Calculated properties

Within DFT (r2SCAN), Fe7N2 [#20] is found to have a compression modulus of 162 GPa.

Ge2SbTe4 [R-3m] was studied in r2SCAN+rVV10, where its volume per atom equals 29.4 Å3/atom.

The (001) surface of Co2Ni4Pt3 [C2/m] (slab: large) was studied in DFT (r2SCAN), where its energy of oxygen adsorption with the regularized-restored SCAN (r²SCAN) functional equals 0.77 eV.

BiRh2Sb [#11] was studied in r2SCAN+D4, where its volume per atom equals 19.4 Å3/atom.

Cu7O8 [#2] was studied in a learned potential, on a structure that the potential relaxed and DFT didn't, where its volume of the MLFF-optimized structure without DFT optimization equals 10.04 Å3/atom, its MLIP formation energy (MLIP-relaxed structure, no DFT relaxation) equals -0.623 eV per atom and its machine-learned force field energy above the hull of competing phases (MLFF-optimised geometry, not optimised by DFT) equals 94 meV/atom.

the (11-20) Ag16HfMoO48Ta14 surface [#146] was studied in DFT (r2SCAN), where its specific surface energy equals 1.20 J/m².

Cl12H2I4Mg9O2S24W12 [#143] was studied in DFT (r2SCAN), where its D_calc equals 4.63 g/cm3, its formation energy ΔEcp relative to the most competing phases equals 24 meV/atom and its cohesive energy equals 4.62 eV per atom.

C4NbTi3 [#139] was studied in DFT (r2SCAN), where its D_calc equals 5.66 g/cm3, its formation energy ΔEcp relative to the most competing phases equals -1 meV/atom, its cohesive energy equals 7.28 eV per atom and its density of states at the Fermi level equals 0.23 per eV per atom.

FeO3Tl [#62] was studied in r2SCAN+U, where its shear modulus equals 72 GPa and its Young modulus equals 192 GPa.

Within r2SCAN+rVV10, Ta6SeS2 [Pmmn] is found to have a formation energy from the elements of -0.64 eV per atom.

Rb2(NO2)Br [Pbca] was studied in DD-r2SCANH with spin-orbit coupling, where its DD-r²SCANH direct–fundamental gap difference Eg,dir − Eg equals 0.00 eV.

Within r2SCAN+U+rVV10, CuSeO4 [P-1] is found to have a volume per atom of 11.8 Å3/atom.

Within DFT (r2SCAN), CdCu2S2Se2Si [#5] is found to have a volume per atom of 20.6 Å3/atom.

A hydrogen interstitial defect (H_i) in BaO4Tm2 [#63] was studied in the study of a defect in DD-RSH-CAM (with r2SCAN's lattice and size correction) (remark: 4f levels left out), where its DD-RSH-CAM donor ionization energy equals 0.94 eV, its DD-RSH-CAM acceptor transition level of the defect relative to the valence band maximum equals 4.83 eV, its DD-RSH-CAM depth of the defect's deepest level from the nearer band edge equals 0.94 eV and its ΔE_form(H_i, q = +1, EF = E_VBM) from DD-RSH-CAM with a H2(g) reservoir equals -3.57 eV.

BeZn2 [I4/mcm] was studied in DFT (r2SCAN), where its formation energy from the elements equals 0.12 eV per atom.

Within DFT (r2SCAN), the (110) surface of Li3BiZn2O6 [C2/m] is found to have a specific surface energy of 0.89 J/m².

Within DFT (r2SCAN), interstitial N in Nd2ScSi2 [P4/mbm] (remark: 4f moments left out) is found to have a binding energy for single-N insertion of 3.73 eV, a relaxation volume Ω_rel of an interstitial nitrogen atom of 1.8 Å^3 and a change in the cell's net magnetic moment due to a single nitrogen interstitial of -0.33 μ_B.

Within HSE06+D3, ClHIn2N2 [#164] is found to have a theoretical bandgap of 1.52 eV.

Within DFT (r2SCAN), AlO6PbSrTa [#216] is found to have a volume per atom of 11.9 Å3/atom.

Within DFT (r2SCAN), Cu3HRh [#156] is found to have a compression modulus of 176 GPa.

Within DFT (r2SCAN), AlBe2Os2Si [#5] is found to have a formation energy from the elements of -0.38 eV per atom.

AlC2NSi2 [#186] was studied in DFT (r2SCAN), where its volume per atom equals 10.4 Å3/atom.

Within DFT (r2SCAN), Ba2GaNbO6 [P63/mmc] is found to have a formation energy from the elements of -2.92 eV per atom.

InO6TeTl [#150] was studied in r2SCAN+rVV10, where its D_calc equals 7.83 g/cm3, its formation energy ΔEcp relative to the most competing phases equals -8 meV/atom and its cohesive energy equals 4.07 eV per atom.